We ran DFT-PBEsol on FeCo2Pd in P4mm (+3.6% biaxial strain in the (110) plane, other dimensions held) and found that its total magnetic moment per atom is 1.7 Bohr magnetons per atom.